Na5PI2 in R-3m, no. 166 by r2SCAN meta-GGA => net moment 0.0 μB/atom
ZnSnSe2 in Pnma, no. 62 by r2SCAN+rVV10 => net moment 0.0 μB/atom
K4FeTe3 in C2/m by r2SCAN meta-GGA => net moment 0.0 μB/atom
Mg2Ta8V3Be36C30 in P4/mmm by DFT (PBEsol) => net moment 0.0 μB/atom
FePdF4 in C2/m, no. 12 by r2SCAN+U => net moment 0.0 μB/atom
Fe7As16 in C2/m, no. 12 by r2SCAN meta-GGA => net moment 0.0 μB/atom
chromium(III) fluoride in R-3c, no. 167 by r2SCAN+U => net moment 0.0 μB/atom
YNi2Au3 in P6/mmm by r2SCAN meta-GGA => net moment 0.0 μB/atom
CaYFe2Ge2Si2 in Amm2 by r2SCAN meta-GGA => net moment 0.0 μB/atom
Cu2Ta2Se5 in P2_1/m, no. 11 by r2SCAN+rVV10 => net moment 0.0 μB/atom
Tl2BaTe2O8 in R-3m, no. 166 by r2SCAN meta-GGA => net moment 0.0 μB/atom
MnVO4 in C2/c, no. 15 by r2SCAN+U => net moment 0.0 μB/atom
Zr2TiMo4Se14 in P312, no. 149 by r2SCAN+rVV10 => net moment 0.0 μB/atom
Fe3S2Cl5 in Imm2, no. 44 by r2SCAN+U+rVV10 => net moment 0.0 μB/atom
ArSe2 in P6/mmm, no. 191 by r2SCAN+rVV10 => net moment 0.0 μB/atom
W4Sb2Se11 in P1 by optB86b-vdW => net moment 0.0 μB/atom